C15 TaV2 in Fd-3m, (311) surface / DFT (r2SCAN) / work function φ: 4.05 eV
Y2Ru in Pnma, (010) surface / DFT (r2SCAN) / work function φ: 2.81 eV
(0001)-oriented Sn$_3$ZnZr$_5$ surface in P6$_3$/mcm / DFT (r2SCAN) / work function φ: 3.43 eV
(116)-oriented ZnTi$_4$Si$_7$ surface in I$\bar{4}$m2 / DFT (r2SCAN) / work function φ: 4.31 eV
(131)-oriented NiZrSi$_2$ surface in Cmcm, without spin polarization / DFT (r2SCAN) / work function φ: 4.35 eV
(001)-oriented PbErH surface in P4/nmm / r2SCAN+rVV10 / work function φ: 4.86 eV
(110)-oriented tau-AlMn surface / DFT (r2SCAN) / work function φ: 4.56 eV
(111)-oriented Pt$_4$Mn surface in Cmmm / DFT (r2SCAN) / work function φ: 4.98 eV
NbSi in Cmcm, (112) surface / DFT (r2SCAN) / work function φ: 4.14 eV
(041)-oriented In$_2$NiCa surface in Cmcm, without spin polarization / DFT (r2SCAN) / work function φ: 3.49 eV
(001)-oriented CuNbZr surface in P4/nmm / DFT (r2SCAN) / work function φ: 4.51 eV
(01$\bar{1}$5)-oriented Al$_3$NiZr$_2$ surface in R$\bar{3}$m, without spin polarization / DFT-PBEsol / work function φ: 3.98 eV